Calculated properties

| compound | symmetry | method | result |
|---|---|---|---|
| Ni2In-type FeNiGe | - | r²SCAN | enthalpy of formation -0.13 eV per atom |
| ZrTi2NiPd3As4 | Pm | r²SCAN | ħω_p 0.86 eV; v_F,rms 1.72 ×10⁵ m/s; bulk resistivity × electron mean free path 124 ×10⁻¹⁶ Ω m²; minimum plasma energy ħω_p 0.67 eV; maximum plasma frequency 0.95 eV; electrical resistivity times electron mean free path (ρ·λ) for transport along the best axis 91.4 ×10⁻¹⁶ Ω m² |
| CsPt2Se3 | R-3m | r2SCAN+rVV10 | electron DOS effective mass 0.98 mₑ; effective density of states in the conduction band at 300 K 2.4e+19 per cm³; CB1–CB2 separation 0.56 eV; hole effective mass 1.8 mₑ; hole DOS mass m_dh 7.4 mₑ; valence band effective density of states N_v at 300 K 5e+20 per cm³ |
| LaRh6P4 | P-6m2 | r²SCAN | ⟨q_Bader⟩(La) 1.58 e; ⟨q_Bader⟩(Rh) -0.11 e; ⟨q_Bader⟩(P) -0.22 e |
| Ag4Au3Sn2 | C2/m | r²SCAN | enthalpy of formation -0.02 eV per atom |
| BaNpSe3 | Pnma | r2SCAN+rVV10 | magnetic moment 0.00 μ_B/atom |
| SrPdSn3 | I4mm | r²SCAN | B_0 64 GPa |
| YWN3 | P21/m | r²SCAN | shear modulus 46.3 GPa; Young's modulus of elasticity 121 GPa; Poisson's ratio ν 0.30; theoretical density 6.69 g/cm³; bulk modulus of elasticity 97.0 GPa; elastic anisotropy index Aᵁ 3.9 |
| Ti3Ru4Al | R-3m | r²SCAN | worst-axis ρ_0λ 15.5 ×10⁻¹⁶ Ω m² |
| Mg2CoI6 | P-31m | r2SCAN+U+rVV10 | calculated direct band gap 2.23 eV; calculated SOC-corrected band gap 1.92 eV |
| Y2Ni2Ga7Ge | I4mm | r²SCAN | enthalpy of formation -0.55 eV per atom |
| Rh5Ir2Pt5 | C2/m | r²SCAN | calculated VBM–CBM gap 0.00 eV |
| La4NiIn12 | Im-3m | r²SCAN | ε″ (interband, 0.5 eV) 99; ε″ (interband, 0.75 eV) 69; ε″ (interband, 1 eV) 52; ε″ (interband, 1.25 eV) 37; ε″ (interband, 1.5 eV) 38; ε″ (interband, 2 eV) 25 |
| HgIn2Se3S | P1 | r2SCAN+rVV10 | nearest-neighbour bond length d(In–S) 2.48 Å; nearest-neighbour bond length d(Hg–S) 2.58 Å; nearest-neighbour bond length d(In–Se) 2.59 Å |
| V2FeRu3 | P4/mmm | r²SCAN | mean atomic volume 13.3 A^3/atom |
| TlCu2Br2Cl | Cmcm | r2SCAN+rVV10 | enthalpy of formation -0.62 eV per atom |
| MnNpTiO6 | P-31c | HSE06 | calculated direct band gap 2.75 eV |
| K3Ca(PO4)2 | C2/m | r2SCAN shifted to the HSE06 gap | refractive index for 589 nm light polarised at an angle of 33° to the a-axis 0.54; refractive index n along [010] at λ = 589 nm 1.50; n at 589 nm along the indicatrix axis 27° from the crystallographic c axis 1.59 |
| SrPt4Ga2Al | R-3m | r²SCAN | Pt 5d electron count per atom (filled states) 9.1; centroid of the occupied Pt 5d PDOS (E_F = 0) -3.57 eV; Ga 4s electron count per atom (filled states) 1.2; centroid of the occupied Ga 4s PDOS (E_F = 0) -7.01 eV; Ga 4p electron count per atom (filled states) 2.3; centroid of the occupied Ga 4p PDOS (E_F = 0) -3.61 eV |
| Mg8Ni2Pt | C2/m | r²SCAN | hyperbolic spectral bandwidth Δ(ħω) 0.00 eV; mean ε2 over 800–2500 nm (interband only, no Drude term) 37 |
| ordered Cs0.5Na0.5Ge | P21/c | r2SCAN+SOC | spin splitting ΔE_VB 0.00 meV; valence-band linear Rashba/Dresselhaus spin-splitting coefficient 0.00 eV Å; energy separation of the spin-split conduction bands 0.00 meV; CB spin-splitting coefficient α 0.00 eV Å |
| Fe2Co2Ge | R-3m | r²SCAN | magnetization 1.72 T; spin polarization of the density of states at the Fermi level -24 % |
| C14H10Au2CuN6 | P21/c | HSE06 | calculated VBM–CBM gap 3.96 eV |
| In7Sb | Fm-3m | r²SCAN | Sb 5p electron count per atom (filled states) 3.2; centroid of the occupied Sb 5p PDOS (E_F = 0) -2.80 eV |
| Ta4Nb3Fe | P4/mmm | r2SCAN+SOC | magnetocrystalline anisotropy constant 1.48 MJ/m³; E_MCA 1.3 meV per magnetic atom; spin magnetisation 0.08 T |
| C10H10N4O8U | P-1 | r2SCAN+rVV10 | enthalpy of formation -0.72 eV per atom |
| KAmO3 | Pm-3m | r²SCAN | mean atomic volume 15.2 A^3/atom |
| Li2CeCuCl8 | P-1 | HSE06 | maximum absolute local magnetic moment on Cu (atomic-sphere integration) 0.67 μB |
| NaAgFeF6 | P42nm | r2SCAN+U | electron DOS effective mass 1.9 mₑ; effective density of states in the conduction band at 300 K 6.8e+19 per cm³; energy of the next same-spin conduction band above the lowest conduction band 0.00 eV; energy distance to the bottom of the conduction band of opposite spin 2.43 eV; hole effective mass 7.5 mₑ; hole DOS mass m_dh 12 mₑ |
| CeCrF5 | C2/c | r2SCAN+U | effective mass of electrons along the crystallographic c axis 7.5 mₑ; effective electron mass along a* 14 mₑ |
| BaCN2 | R-3c | r2SCAN shifted to the HSE06 gap | E_onset (direct absorption, α = 1/μm) 3.88 eV; calculated offset of the absorption onset above the band gap 0.59 eV; E_onset (direct absorption, α = 10/μm) 5.13 eV; direct-transition absorption coefficient α(589 nm) 0.00 per μm; photovoltaic efficiency limit of a 0.5 μm film from direct optical transitions 0.3 % |
| HgIn2TeS3 | P1 | r2SCAN+rVV10 | electron effective mass along a direction 9° from [11−1] 0.14 mₑ; electron effective mass along a direction 9° from [1−10] 0.16 mₑ; electron effective mass along a direction 8° from [111] 0.22 mₑ |